Calculated properties

crystal; symmetry; system; functional; remark; result
PdFeCoNi; Pmmm, orthorhombic; -; PBE; -; "density ρ 9.428 g/cm³; mean nearest-neighbour distance 2.563 Å; lattice parameter along the a axis 3.616 Å; lattice parameter b 3.633 Å; cell length c 3.753 Å; average distance from Co to its 12 nearest neighbors 2.593 Å"
BAlAs2; P3m1, trigonal; -; PET-OMat-S (machine-learned potential); -; volume per atom 19 A^3/atom
hexagonal InGaO3; P63/mmc; -; LDA; -; E_f -2.1 eV atom⁻¹
C; -; nanosheet, two layers, parallel, C over C; LDA (VWN); -; calculated band gap 0.0 eV
InSe; -; nanosheet, two layers, turned 180°, Se over Se; LDA; -; calculated band gap 1.0 eV
ZrNbCN; P4mm, tetragonal; 4 + 4 superlattice; PBE; doubtful: it includes the strain energy of another functional's geometry; E_f -1.1 eV atom⁻¹
ZrWSn2Se4S4; P2, monoclinic; 2 + 2 superlattice; PET-OMat-S (machine-learned potential); -; volume per atom 26 A^3/atom
SrCaFe2O4; P4/mmm, tetragonal; 2 + 2 superlattice; PBEsol; -; net magnetic moment μ 0.7 μB per atom